DFT results

lead-tin yellow type I (Pb₂SnO₄) (space group P4₂/mbc, tetragonal), at 6 gigapascals / PBE / CBM effective mass 0.75 m0
tetragonal KRbBrI (space group P4/mmm, tetragonal), +1.2% (001) biaxial strain / PBE+D3 / CBM effective mass 0.37 m0